Computed values

Formula	Space group	Functional	Shear modulus [GPa]	Young's modulus [GPa]	Poisson ratio	Density [g/cm³]	Hydrostatic bulk modulus [GPa]	Universal anisotropy index
tetragonal K₃MnH₅	I4/mcm	r2SCAN meta-GGA	11.8	28.6	0.21	1.79	16.3	0.20